First-principles data

Q: What does MACE-MPA-0+D3(BJ) (machine-learned potential) give for FeGa3 in P42/mnm (-1.5% uniaxial strain along [100])?
A: The E_strained − E_unstrained is 1.424 meV per atom and the uniaxial stress (+ tensile, − compressive) is -1.960 GPa.

Task: estimate the LDA result for BiS in P-3m1 (+1.2% shear strain between [1-100] and [0001]).
Answer: E_strained − E_unstrained 0.396 meV per atom and τ 0.410 GPa